First-principles data

At the DD-PBE0 on HSE06 geometries level, a pair made of hydrogen at an interstitial site and a nitrogen substitutional on oxygen in hexagonal lanthanum(III) oxide (space group P-3m1) (charge +1, spin 1/2, on the O site with 6 La at a mean 2.73 Å, about C1 symmetry, nucleus: La with 6 O at 2.32 to 2.76 Å and 1 N at 2.80 Å, 2.8 Å from the atom with the most spin) (remark: this charge is never the stable one; the isotropic part lacks core polarization) shows an isotropic ¹³⁹La hyperfine coupling a of -15.0 MHz and an axial ¹³⁹La hyperfine coupling b (A∥ = a + 2b) of -1.07 MHz.